Computed values

GaN(0001), with three F for every four top Ga atoms, ligand transfer F* + TiCl4 → Cl* + TiFCl3, which hands Cl to a top Ga atom (originally bonded to 3 N and 3 F), 1.40 nm² cell by rev-vdW-DF2//r2SCAN+rVV10 (remark: not checked against measurements; the polar slab has an unscreened field) -> lowest bound-state energy found, referenced to the separated reactants -2.76 eV
GaF3(01-12) surface at its five-coordinated site, ligand transfer F* + SiCl2(CH3)2 → Cl* + SiFCl(CH3)2, which hands Cl to a top Ga atom (originally bonded to 5 F), 2.01 nm² supercell by RPBE//r2SCAN+rVV10 (remark: not checked against measurements) -> lowest bound-state energy found, referenced to the separated reactants -0.75 eV
AlOF in the amorphous phase, ligand transfer F* + AlCl(CH3)2 → Cl* + AlF(CH3)2, which hands Cl to a top Al atom (originally bonded to 4 F and 2 O), 1.39 nm² supercell by ωB97M-V//r2SCAN+rVV10 (remark: not checked against measurements; one site of one small amorphous model; the starting site has a lower form) -> lowest bound-state energy found, referenced to the separated reactants -2.16 eV, energy of the separated products relative to the most strongly bound state found 2.37 eV
MgF2(110) slab, ligand transfer F* + AlCl(CH3)2 → Cl* + AlF(CH3)2, which hands Cl to a top Mg atom (originally bonded to 5 F), 1.58 nm² supercell by rev-vdW-DF2//r2SCAN+rVV10 (remark: not checked against measurements) -> lowest bound-state energy found, referenced to the separated reactants -1.78 eV
fluorinated wurtzite ZnO(10-10), with 11.9 F per nm², ligand transfer F* + SiI(CH3)3 → I* + SiF(CH3)3, which hands I to a top Zn atom (originally bonded to 4 F and 1 O), 1.34 nm² cell by rev-vdW-DF2//r2SCAN+rVV10 (remark: not checked against measurements; the surface is metastable, as it has a lower form) -> lowest bound-state energy found, referenced to the separated reactants -1.86 eV, energy of the separated products relative to the most strongly bound state found 0.58 eV
amorphous HfO2 with 6.7 F per nm², ligand transfer F* + Al(C2H5)3 → C2H5* + AlF(C2H5)2, which hands C2H5 to a top Hf atom (originally bonded to 5 F and 1 O), 1.19 nm² cell by RPBE//r2SCAN+rVV10 (remark: not checked against measurements; one patch of a glass that a learned potential made; the surface is metastable, as it has a lower form) -> lowest bound-state energy found, referenced to the separated reactants -0.51 eV, energy of the separated products relative to the most strongly bound state found 0.78 eV
surface-fluorinated α-Al2O3(0001), 10.2 F nm⁻², ligand transfer F* + Zn(CH3)2 → CH3* + ZnF(CH3), which hands CH3 to a top Al atom (originally bonded to 2 O and 2 F), 1.37 nm² supercell by HSE06-D3(BJ)//r2SCAN+rVV10 (remark: not checked against measurements; the starting site has a lower form) -> lowest bound-state energy found, referenced to the separated reactants -1.29 eV, energy of the separated products relative to the most strongly bound state found 1.79 eV
β-ZrF4(100) with one extra ZrF4 unit, ligand transfer F* + AlCl(CH3)2 → Cl* + AlF(CH3)2, which hands Cl to the added Zr atom (originally bonded to 6 F; already with 1 Cl in place of as many F), 1.54 nm² supercell by RPBE//r2SCAN+rVV10 (remark: not checked against measurements) -> lowest bound-state energy found, referenced to the separated reactants -0.29 eV, energy of the separated products relative to the most strongly bound state found 0.67 eV
F-covered monoclinic ZrO2(-111), 18.0 F atoms/nm², ligand transfer F* + TiCl4 → Cl* + TiFCl3, which hands Cl to a top Zr atom (originally bonded to 5 F and 3 O; already with 1 Cl in place of as many F), 1.33 nm² supercell by rev-vdW-DF2//r2SCAN+rVV10 (remark: not checked against measurements; the starting surface has a lower form; the surface is metastable, as it has a lower form) -> lowest bound-state energy found, referenced to the separated reactants -0.74 eV
LiF(100) slab, ligand transfer F* + ZrCl4 → Cl* + ZrFCl3, which hands Cl to a top Li atom (originally bonded to 5 F), 1.18 nm² supercell by HSE06-D3(BJ)//r2SCAN+rVV10 (remark: not checked against measurements) -> lowest bound-state energy found, referenced to the separated reactants -1.48 eV, energy of the separated products relative to the most strongly bound state found 1.45 eV